CuNbO3F in #2 by r2SCAN meta-GGA → net moment 0.00 μB per atom
ErPS4 in #142 by r2SCAN meta-GGA → bulk over shear modulus 1.78, longitudinal sound speed 4.52 km/s, transverse sound speed 2.56 km/s, mean sound speed 2.84 km/s, Debye temperature 300 K, minimum lattice thermal conductivity 0.67 W/(m K)
Li2YZrF8 in I-4 by r2SCAN shifted to the HSE06 gap → refractive index at long wavelengths 1.52, electronic permittivity 2.32, refractive index at 589 nm 1.53, birefringence at long wavelengths 0.007, birefringence at 589 nm 0.006, onset of direct absorption at 1 per μm 2.80 eV
lead manganese iodide PbMn2I8 in #12 by r2SCAN+U+rVV10 → mean Bader charge (Pb) 1.00 e, mean Bader charge (Mn) 1.15 e, mean Bader charge (I) -0.41 e
NiTh(PO4)2 in #164 by HSE06 hybrid DFT → calculated band gap 5.97 eV
Sr2AlSbSe5 in #36 by r2SCAN+rVV10 → electron density of states mass 2.1 m_e, effective density of conduction states at 300 K 7.5e+19 per cm³, distance to the next conduction band 0.00 eV, hole mass 0.67 m_e, hole density of states mass 1.2 m_e, effective density of valence states at 300 K 3.1e+19 per cm³
cesium lithium arsenide Cs2LiAs in #63 by HSE06 hybrid DFT → calculated least direct gap 1.54 eV, calculated band gap with spin-orbit coupling 1.54 eV
Bi3O4F in #13 by r2SCAN meta-GGA → electron density of states mass 0.50 m_e, effective density of conduction states at 300 K 8.9e+18 per cm³, distance to the next conduction band 0.31 eV, hole mass 2.4 m_e, hole density of states mass 2.8 m_e, effective density of valence states at 300 K 1.2e+20 per cm³
CsLa(CO3)2 in #15 by r2SCAN meta-GGA → shear modulus 20.5 GPa, Young's modulus 54.2 GPa, Poisson ratio 0.32, density 4.11 g/cm³, hydrostatic bulk modulus 46.1 GPa, universal anisotropy index 3.6
La6InSb2Te3 in C2/m by r2SCAN+rVV10 → electrons per atom (filled shells, In 5p) 2.3, band centre from the Fermi level (filled shells, In 5p) -0.70 eV, electrons per atom (filled shells, Sb 5s) 1.5, band centre from the Fermi level (filled shells, Sb 5s) -9.16 eV, electrons per atom (filled shells, Sb 5p) 3.7, band centre from the Fermi level (filled shells, Sb 5p) -2.30 eV
cesium rubidium gold phosphide Cs3RbAu2P2 in #6 by r2SCAN+rVV10 shifted to the HSE06 gap → refractive index at 589 nm (at 32° from c) 2.50, refractive index at 589 nm (at 51° from a) 3.31, refractive index at 589 nm (along b) 3.74
C9H7ClN2S2 in P21 by r2SCAN+rVV10 → calculated band gap 1.86 eV
C7H10O5 in #4 by r2SCAN+rVV10 → mean electron mass 19.00 electron masses
Y-Pd-In compound Y2Pd2In in #65 by r2SCAN meta-GGA → mean Bader charge (Y) 1.67 e, mean Bader charge (Pd) -1.28 e, mean Bader charge (In) -0.79 e
K2Sc2Sb2S in #139, 121Sb Mössbauer spectroscopy by r2SCAN+rVV10 → isomer shift against InSb (Sb) 0.95 mm/s, quadrupole coupling (Sb) 1.47 mm/s, field gradient Vzz (Sb) -3.34 ×10²¹ V/m², field gradient's asymmetry (Sb) 0.00
La2NCl in #166 by r2SCAN meta-GGA → wavelength (dip in reflectance) 430 nm, reflectance (dip in reflectance) 9 %
barium zinc aluminum silicide BaZn2AlSi in #107 by r2SCAN meta-GGA → field gradient Vzz (Si) 0.59 ×10²¹ V/m², field gradient's asymmetry (Si) 0.00
Pt-Au-In compound PtAu2In6 in #71 by r2SCAN meta-GGA → absorption of a small sphere in water (400 to 700 nm) 13 μm²/μm³, absorption of a small sphere in water (700 to 1350 nm) 3.8 μm²/μm³
InPF6 in #166 by r2SCAN meta-GGA → mean electron mass 0.93 electron masses
Y3IrSn2 in Pnma by r2SCAN meta-GGA → electrons per atom (filled shells, Sn 5p) 3.2, band centre from the Fermi level (filled shells, Sn 5p) -2.24 eV
Ruddlesden-Popper barium orthoplumbate in #139 by r2SCAN meta-GGA → elastic constant (C11) 170 GPa, elastic constant (C12) 42.2 GPa, elastic constant (C13) 67.5 GPa, elastic constant (C33) 189 GPa, elastic constant (C44) 40.3 GPa, elastic constant (C66) 44.2 GPa
barium ytterbium rhenium oxide Ba2YbReO6 in #225 by r2SCAN meta-GGA → reflectance (450 nm) 13 %, reflectance (550 nm) 10 %, reflectance (633 nm) 6 %, reflectance (650 nm) 6 %
K6AuI5 in C2/m by r2SCAN+rVV10 → energy above hull 27 meV/atom, cohesive energy 2.81 eV/atom, density 3.53 g/cm³, formation energy with spin-orbit coupling -1.405 eV/atom
Sr-Mg-Co-Ga compound SrMg2CoGa in #123 by r2SCAN meta-GGA → net moment 0.00 μB per atom